Si2N2O on Si(001), Si dangling bond (backed by three Si, a centre of the Pb family) with N in place of the Si near the interface, 0.9 Å into the Si from interface 1 by TASK (remark: one site in one model; the same calculation in HSE06 missed its lab check) -> transition level above valence band of Si (0/-1) 0.43 eV
Sc,W-codoped polar orthorhombic ZrO2 (Pca2₁) with 6.25% Sc and 3.12% W on the cation sites, σ = 0, Zr29Sc2WO64 SQS (one configuration), homogeneous P reversal through P4_2/nmc by DFT-PBEsol (remark: the same calculation in r2SCAN+rVV10 missed its lab check; real films switch at far lower fields) -> intrinsic coercive field from the path's steepest slope (forward) 9.3 MV/cm, intrinsic coercive field from the path's steepest slope (backward) 10.2 MV/cm
cubic As1 Ga1 (space group F-43m, No. 216), Cu substituting for Ga at the Ga-core Lomer edge dislocation, Burgers vector 1/2⟨110⟩, line along ⟨110⟩, glide plane (001), core structure: 5/7 ring, one defect per 16.0 Å of line by DFT (r2SCAN) (remark: the crystal between the cell's cores is strongly sheared) -> distance from Cu to its nearest atom (at the core, charge -1) 2.35 Å, Löwdin charge of Cu (at the core, charge -1) 0.78 e, Hirshfeld moment of Cu (at the core, charge -1) 0.20 μB, distance of its best site from the core's centre (charge -1) 9.0 Å, excess Voronoi volume of its best site in the clean core (charge -1) 1.5 %
polar orthorhombic (Pca21) Hf0.5Zr0.5O2 with Ba on 6.25% of the cation sites and compensating vacancies on 3.12% of the O sites, 0% biaxial strain relative to the polar phase's (001) plane, lowest-energy orientation for this phase, one Hf15Zr15Ba2O62 SQS cell by DFT (LDA) (remark: not checked against measurements) -> shortest edge of the pseudocubic cell 4.992 Å, middle edge of the pseudocubic cell 5.069 Å, longest edge of the pseudocubic cell 5.240 Å
HfS2 (P-3m1) with As on 2.08% of the S sites (6.2×10²⁰ cm⁻³), bulk layered crystal, periodic array of neutral dopants, at the undoped r2SCAN+rVV10 lattice, no spin-orbit coupling by TASK on r2SCAN+rVV10 geometries (remark: not checked against measurements; the valence band edge is ill-defined) -> calculated mean energy of the lowest minority-spin impurity band in the gap (above the valence band edge) 0.17 eV, calculated bottom of the lowest minority-spin impurity band in the gap (above the valence band edge) 0.09 eV, calculated top of the lowest minority-spin impurity band in the gap (above the valence band edge) 0.33 eV, filling of the lowest minority-spin impurity band in the gap 100 %, share on As of the lowest minority-spin impurity band in the gap 30 %, share on As's neighbors of the lowest minority-spin impurity band in the gap 19 %
alpha-Al2O3 (space group R-3c, No. 167), complex formed by Mg incorporated on the Al sublattice and Y incorporated on the Al sublattice, charge +2, spin 3/2, about C1 symmetry, nucleus: O with 4 Al at 1.88 to 2.06 Å, 2.43 Å from the atom with the most spin by hybrid DFT (HSE06) -> net p spin on the atom (in its PAW sphere) 0.165 electrons
bare (111)-oriented Cu, band of the antisymmetric Ru-C stretch of CH bonded to two C and Ru (2 modes per cell) at the reacting site after the step RuCp2 → Ru(C5H5)* + C5H5*, simulation cell of 0.9 nm² by r2SCAN+rVV10 (remark: such values missed their lab check in r2SCAN+rVV10; the product may have lower forms) -> harmonic wavenumber (intensity-weighted mean) 395 cm-1, harmonic wavenumber with D in place of H 373 cm-1
cubic Ca1 F2 (space group Fm-3m, No. 225), complex formed by La incorporated on the Ca sublattice and Na incorporated on the Ca sublattice, charge 0, atom: F with 1 La at 2.34 Å, 2 Ca at 2.35 Å and 1 Na at 2.51 Å, 2.3 Å from the defect by r2SCAN ΔSCF (remark: such values missed their lab check, which had only other elements) -> core-level F 1s binding-energy shift (relative to the perfect crystal) 0.18 eV, initial-state part of the F 1s shift (relative to the perfect crystal) 0.33 eV, final-state (screening) part of the F 1s shift (relative to the perfect crystal) -0.15 eV
reaction Ru(dmbd)(CO)2* → Ru(CO)2* + dmbd* on Al/Ru-terminated RuAl(110), dmbd: 2,3-dimethylbutadiene by r2SCAN+rVV10//rev-vdW-DF2 (remark: the same calculation in rev-vdW-DF2 missed its lab check; the saddle is mainly another motion than the bond's breaking; the slab's lower magnetic state isn't used) -> activation barrier from the adsorbed reactant 1.13 eV
reaction Cu(P(CH3)3)(acac)(g) + [AlCl3]2(g) + 2 H2(g) → CuAl(s) + Al(acac)Cl2(g) + P(CH3)3(g) + 4 HCl(g), acac: acetylacetonate by r2SCAN+rVV10//rev-vdW-DF2 (remark: this method missed its lab check, putting depositions too far uphill) -> electronic reaction energy 2.37 eV, reaction free energy with each gas at 1 bar (200 °C) 1.01 eV, reaction free energy with each gas at 1 bar (300 °C) 0.74 eV, reaction free energy with each gas at 1 bar (400 °C) 0.48 eV
amorphous In-Ga-Zn oxide (In:Ga:Zn = 3:1:1), In atom (bonded to 6 O at 2.15 to 2.28 Å), defect-free, quenched sample 5 by DFT (r2SCAN) (remark: such values missed their lab check, which had only other elements; a learned potential made the glass) -> quadrupole coupling C_Q of ¹¹⁵In -122 MHz, field-gradient asymmetry η 0.77
hydroxylated m-HfO2(-111) surface with terminal OH, bridging OH and H2O coverages of 2.3, 2.3 and 2.3 nm⁻², C atom (bonded to 2 H, C and S) of intact adsorbed EtSH, coverage 0.76 × 10¹⁴ cm⁻² by r2SCAN ΔSCF on r2SCAN+rVV10 geometries (remark: its lab check passed, but had no case like this) -> core-level C 1s binding energy (from the vacuum level of the adsorbate-free surface, calibrated to one measured line) 290.58 eV